First-principles data

| crystal | symmetry | functional | remark | ΔE_mix vs. F-43m CdTe and F-43m CdSe [meV atom⁻¹] |
|---|---|---|---|---|
| tetragonal ordered CdTe0.5Se0.5 | P-4m2, tetragonal | SCAN | doubtful: it includes the strain energy of another functional's geometry | 14.05 |